Calculated properties

| formula | space group | system | method | remark | result |
|---|---|---|---|---|---|
| BaSr3Sb2O | I4mm | - | rSCAN | - | mean atomic volume 32 Å³/atom |
| trigonal HfPtGe | #157 | neutral H interstitial (H_{i}), 27-atom cell, from the pure elements | hybrid DFT (HSE06) | doubtful: it includes the strain energy of another functional's geometry | E_form 0.5 eV |
| tetragonal BaSr4Ca(1 1 0) slab | #123 | 13.3 Å film | hybrid DFT (HSE06) | doubtful: the cells may differ in a second way, such as a distortion that only some of them made, so their differences needn't come from the stated change | electron work function 2.5 eV |
| cubic La2InGa(1 1 0) slab | #225 | 16.2 Å film | DFT (PBEsol) | - | surface energy per unit area 0.9 J m-2 |
| orthorhombic Ta6Ag3Au | #38 | - | DFT (r2SCAN) | - | vt (polycrystal) 2.152 km/s; Debye temperature derived from elastic moduli 276.6 K |
| Ti4Nb2CN5 | C2/m | (100) surface, 4.5 Å film | PET-OMAD-S (machine-learned potential) | - | surface energy per unit area 2.7 J m-2 |
| monoclinic SrTlO2Br(0 1 0) slab | #11 | 8.7 Å film | HSE03 | - | calculated smallest valence-to-conduction band gap at the same k-point 3.254 eV |
| NbVW2O10 | C2 | - | DFT (r2SCAN) | - | mean nearest-neighbour (NN) distance of niobium for a coordination number of 5 1.970 Å; mean nearest-neighbour (NN) distance of vanadium for a coordination number of 5 1.963 Å |
| Pt2CuIn4 | R-3m | - | DFT (PBEsol) | - | electronic DOS in a window of about ±0.4 eV centered on the Fermi energy 0.438 states/eV per atom |
| KN2O2SF5 | P21/m | Se substituting for S, 1 in 4 | r2SCAN+D3(BJ) | - | a-axis length 5.160 Å; lattice parameter b 5.374 Å; mean distance between the dopant and its 6 nearest neighbours 1.761 Å; volume change per atom 1.799 % |
| monoclinic Ca6La3AlGa2N3 | #12 | - | PET-MAD-S 1.6 (machine-learned potential) | - | heat of formation -0.9 eV atom⁻¹ |
| LaFe2Ga9 | P6/mmm | neutral Ga vacancy (10-fold site), 24-atom cell | DFT (r2SCAN) | - | electronic DOS in a window of about ±0.4 eV centered on the Fermi energy 0.509 states/eV per atom |
| orthorhombic BCTSe | #40 | Sn-site vanadium, 1 in 4 | vdW-DF2 | - | calculated E_gap (HOMO-LUMO) 0.000 eV |
| fergusonite LuNbO4 | C2/c | P substituting for O (4-fold site), 12.5% P | AM05 | - | calculated E_gap (HOMO-LUMO) 0.081 eV |
| monoclinic Cd4I5Br3 | #6 | - | r2SCAN+D3(BJ) | - | me* 0.62 m0 |
| rhombohedral GaBiTe2(10-10) slab | #166 | 5.1 Å film | hybrid DFT (HSE06) | - | calculated bandgap energy 0.3 eV |
| Zr2NbCN2 | I4/mmm | - | r2SCAN-L | doubtful: it includes the strain energy of another functional's geometry | heat of formation -1.5 eV atom⁻¹ |
| cubic Sr2FeTaO6 | #225 | neutral H interstitial (H_{i}), 30-atom cell, from the pure elements | MS0 | not the ground state; doubtful: it includes the strain energy of another functional's geometry | E_form 3.4 eV |
| tetragonal Y2IrPt3Al4 | #115 | Al-site Sn (Sn_{Al}) (site 1 of 3), 1 in 16 | DFT (PBEsol) | - | substitution energy 0.7 eV |
| 1T-zirconium(IV) telluride | - | Zr-site Lu (Lu_{Zr}), 1 in 9 | HSE06+D3(BJ) | - | electronic DOS in a window of about ±0.4 eV centered on the Fermi energy 0.150 states/eV per atom |
| monoclinic Zr4Pt4SnGeSi2 | #6 | - | DFT (PBEsol) | - | me* 1.04 m0 |
| IrAsTe | Pca21 | - | hybrid DFT (HSE06) | - | heat of formation -0.6 eV atom⁻¹ |
| cubic RuSn | #221 | - | revTPSS | - | calculated E_gap (HOMO-LUMO) 0.000 eV |
| triclinic NaBH3(1 0 0) slab | #2 | 14.3 Å film | DFT (r2SCAN) | doubtful: a missing or small moment may come from starting with too little spin, or none | surface energy per unit area 1.2 J m-2 |